First-principles data

Boltzmann equation in PET-MAD, on a structure that the potential relaxed and DFT didn't predicts that CrVO4-type indium orthophosphate (temperature: 300) has a share of the lattice thermal conductivity that is tunnelling between modes at 300 K by the Boltzmann equation in a learned potential of 2 %, a share of the heat-carrying phonons' scattering that is by four-phonon collisions at 300 K by the Boltzmann equation in a learned potential of 8 % and a free path beyond which half of the heat is carried at 300 K by the Boltzmann equation in a learned potential of 35.7 nm.
r2SCAN+rVV10 gives hexagonal Bi2Ba3Na3Sb [P-62m, no. 189] a density of 5.23 g/cm³, an energy above competing phases of 4 meV/atom and a cohesive energy of 3.00 eV/atom.
r2SCAN+rVV10 with independent particles and HSE06's gap, where absorption reaches 1 per μm predicts that triclinic SiP2OF2 [P1, no. 1] has a photon energy at which absorption reaches 1 per μm of 1.20 eV.
HSE06 gives K3TaF8 [P63mc] a computed band gap of 6.1 eV.
r²SCAN predicts that trigonal Ti3O [P-31m, no. 162] has a net moment of 0.0 μB per atom.
r²SCAN predicts that BeSn4O2(BO3)2 [P-4] has a volume of 16 Å³ per atom.
HSE06 gives tetragonal AlNa5S4 [P-42m, no. 111] a computed least direct gap of 3.90 eV, a density of 1.76 g/cm³ and an energy above competing phases of 83 meV/atom.
r²SCAN gives hexagonal CdPtCa [P-62m, no. 189] a resistivity at 300 K of a square wire 8 nm wide in r2SCAN of 24.0 μΩ cm.